Formula & Symmetry & System & Theory & Remark & Formation enthalpy [eV per atom] \\
\hline
Cu₂La₃ & I4/mmm, No. 139 & - & LDA & doubtful: it includes the strain energy of another functional's geometry & -0.04 \\
Ti6IrPt & Pm-3 & - & GGA-PBEsol & - & -0.63 \\
Ag₂SbScSe₄ & Ama2, No. 40 & - & MACE-MPA-0 (machine-learned potential) & doubtful: it relaxed to a cell whose proportions differ from the given one's by over 8% & -0.50 \\
ZnCu2O3 & Cmmm & - & r²SCAN & - & -0.74 \\
AgCuHgZrS4 & I-4 & - & PET-OMAD-S (machine-learned potential) & - & -0.62 \\
SnNb & Pm3̄m, No. 221 & - & RPA@r2SCAN & - & 0.03 \\
HgTi & P4/nmm, No. 129 & - & GGA-PBEsol & - & -0.10 \\
TiCdSi₂O₇ & C2, No. 5 & - & GGA-PBEsol & - & -2.56 \\
PbPt₆Ta & Amm2, No. 38 & - & HSE & doubtful: it includes the strain energy of another functional's geometry & -0.53 \\
Mn₂WGe & P4/mmm, No. 123 & - & GGA-PBEsol & - & -0.09 \\
Mo₃Se₂S₂ & C2/m, No. 12 & - & BEEF-vdW & doubtful: it includes the strain energy of another functional's geometry & -0.48 \\
TiHfS₃Se & Cm, No. 8 & - & r2SCAN+D3(BJ) & - & -1.65 \\
stannite copper cadmium tin sulphide & - & - & HSE & - & -0.52 \\
CuPd₂Sc₃ & P3̄m1, No. 164 & - & r2SCAN+rVV10 & - & -0.71 \\
VSn2Pt2S10 & P-3m1 & - & LDA & doubtful: it includes the strain energy of another functional's geometry & -0.57 \\
Ga₂Na₂S₃Se & R3m, No. 160 & - & PET-OMAD-S (machine-learned potential) & doubtful: it includes the strain energy of another functional's geometry & -0.19 \\
VNaAgF₆ & F4̄3m, No. 216 & - & GGA-PBEsol & - & -2.40 \\
Cs3K2AuP2 & R-3m & - & PET-OMat-S (machine-learned potential) & - & -0.34 \\
MoFeS₄Cl & P4/nmm, No. 129 & - & rVV10 & - & -0.43 \\
Hg₂CdMgSe₄ & P3m1, No. 156 & P3m1 ordering, 30% unlike pairs & HSE & - & -0.69 \\
Ag2F3 & P4/mmm & - & PET-MAD-S 1.6 (machine-learned potential) & - & -1.17 \\
CdGe₃Se₂Te₂ & R3m, No. 160 & - & GGA-PBEsol & - & -0.20 \\
Fe₂Li₂Sr₃O₅Se₂ & I4/mmm, No. 139 & - & r²SCAN & - & -2.16 \\
Ni₂Au₂Co & I4mm, No. 107 & - & HSE & doubtful: it includes the strain energy of another functional's geometry & 0.02 \\
BaPb2 & P6/mmm & - & HSE & doubtful: it includes the strain energy of another functional's geometry & -0.47 \\
SnPt2MoS8 & P2/m & - & vdW-DF3-opt2 & doubtful: it includes the strain energy of another functional's geometry & -0.50 \\
Ba2Ag4InSi3 & P-4m2 & - & GGA-PBEsol & - & -0.25 \\
ordered Hf₀.₁₂₅Zr₀.₈₇₅ & Immm, No. 71 & - & r²SCAN & - & 0.01 \\
Ti₅TaC₂ & Pm, No. 6 & - & GGA-PBEsol & - & -0.44 \\
Ba2MnSe4 & I4/mmm & - & GGA-PBEsol & not the ground state; doubtful: it relaxed to a cell whose proportions differ from the given one's by over 8% & -1.29 \\
InMnNb & P6₃/mmc, No. 194 & - & r²SCAN & - & -0.07 \\
AlNiNbTa & F4̄3m, No. 216 & - & HSE & doubtful: it includes the strain energy of another functional's geometry & 0.08 \\